Computed values

We ran r²SCAN on gallium dissolved at low concentration in Co₁₆Si₇Zr₆ G phase (remark: it replaces Si; with a chemical potential of -1.77 eV for the replaced atom) and found that its enthalpy of solution from the pure element is -0.66 eV.

When dilute niobium replacing tantalum in epsilon-tantalum(III) nitride [P6̄2m] is calculated with r²SCAN (remark: with a chemical potential of -1.69 eV for the replaced atom), the enthalpy of solution from the pure element is -1.68 eV.

We ran r2SCAN+rVV10 on manganese dissolved at low concentration in monoclinic hafnium tritelluride [P2₁/m] (remark: it replaces Hf; with a chemical potential of -2.89 eV for the replaced atom) and found that its enthalpy of solution from the pure element is -0.15 eV.

When a dilute As solute in PdIn [Pm-3m] is calculated with r²SCAN (remark: it replaces In; with a chemical potential of -0.49 eV for the replaced atom), the enthalpy of solution from the pure element is 0.51 eV.

We ran r²SCAN on arsenic dissolved at low concentration in MnP-type platinum monosilicide (remark: it replaces Si; with a chemical potential of -0.44 eV for the replaced atom) and found that its enthalpy of solution from the pure element is 0.85 eV.

When a dilute Pt solute in Hf2Ga [I4/mcm] is calculated with r²SCAN (remark: it replaces Ga; with a chemical potential of -1.4 eV for the replaced atom), the enthalpy of solution from the pure element is -2.12 eV.

When a dilute Cu solute in TiVN2 [P4/mmm] is calculated with r²SCAN (remark: it replaces V; with a chemical potential of -1.68 eV for the replaced atom), the enthalpy of solution from the pure element is 1.59 eV.

When a dilute Ga solute in La2Zn6Ge3 [P-62m] is calculated with r²SCAN (remark: it replaces Ge; with a chemical potential of -0.32 eV for the replaced atom), the enthalpy of solution from the pure element is -0.27 eV.